compound & symmetry & case & functional & result \\
\hline
hexagonal GaN & P6$_{3}$mc & substitutional Mn on the Ga site at a perfect basal ⟨a⟩ screw dislocation, Burgers vector 1/3⟨11-20⟩, line along ⟨11-20⟩, core structure: shuffle set, in the middle of a six-membered ring, one defect per 12.7 Å of line & r2SCAN & nearest-neighbor distance of Mn at the dislocation core, charge state 0 1.98 Å; Löwdin charge on Mn at the dislocation core in charge state 0 1.42 e; local magnetic moment of Mn at the dislocation core, charge state 0 (Hirshfeld partitioning) 3.69 μ_B; distance r from the core center, most stable site, charge state 0 1.3 Å; Voronoi excess volume, before segregation, of its most favourable core site at charge 0 2.1 % \\
cubic Si & Fd-3m & Mn_i at the core of the undissociated screw dislocation, Burgers vector 1/2⟨110⟩, line along ⟨110⟩, core structure: glide set, reconstructed with a double period, one defect per 15.4 Å of line & r2SCAN & nearest-neighbor distance of Mn in bulk, q = +1 2.42 Å; Löwdin atomic charge on Mn in the bulk (q = +1) 0.80 e; Hirshfeld μ(Mn), bulk site, charge state +1 3.27 μ_B \\